a (11-1)-oriented AgPdF4 surface (C2/m, No. 12) was studied in r2SCAN, where its E_surf equals 0.40 J m-2. Within r2SCAN, NbMo2C2O2 (P-3m1) is found to have a bulk elastic modulus of 102 GPa. CsSc2Zr14Ga4Si10Sb2 (Cmmm) was studied in r2SCAN, where its density ρ equals 5.84 g cm⁻³, its energy relative to competing phases equals 47 meV/atom, its E_coh per atom equals 5.47 eV atom⁻¹ and its density of states at the Fermi energy equals 0.49 per eV per atom. a (021)-oriented alpha-PbO2-type GeO2 surface (Pbcn, No. 60) was studied in r2SCAN+rVV10, where its ionization potential (semilocal DFT) equals 8.79 eV and its depth of the conduction band minimum below the vacuum level in semilocal DFT equals 5.90 eV. AsP3S6 (P-1, No. 2) was studied in HSE06+D3, where its ΔHf equals -0.17 eV atom⁻¹. Within r2SCAN+U+rVV10, CuAsO4 (Cmmm) is found to have a largest local moment of 1.04 μB, a magnetisation μ0M of 0.00 T and an energy by which FM order is favored over the best competing order of -83.3 meV per magnetic atom. Within r2SCAN+U, NiGeO3 (R-3, No. 148) is found to have a weighted surface energy of the Wulff shape of 1.38 J m-2, a relative area of the most exposed facet family in the Wulff construction of 29 %, a flatness of the Wulff construction of 1.44, an elongation of the crystal's equilibrium form of 1, a degree of sphericity of the equilibrium crystal habit of 0.93 and a formation energy E_f of 5 nm NPs of -1.554 eV atom⁻¹. Sn(CN2)2 (Pbcn, No. 60) was studied in r2SCAN+rVV10, where its density ρ equals 3.35 g cm⁻³, its energy relative to competing phases equals 129 meV/atom and its E_coh per atom equals 5.34 eV atom⁻¹.